First-principles data

With r²SCAN, we obtain for monoclinic intermetallic Mg$_{6}$Tl$_{3}$InGa$_{6}$ in C2, No. 5 a density of states within about 0.4 eV of the Fermi level of 0.347 states/eV per atom.